Within PBEsol, Zr2TiMoN4 (P2/m) ((100) in-plane biaxial strain of -1.5%) is found to have a density of states within about 0.2 eV of the Fermi level of 0.347 states/eV per atom, an energy relative to the unstrained cell of 7.181 meV/atom and a mean in-plane stress, positive in tension of -7.120 GPa. Within HSE06, HfZrSnO6 (P3m1) is found to have a calculated smallest direct gap of 4.638 eV.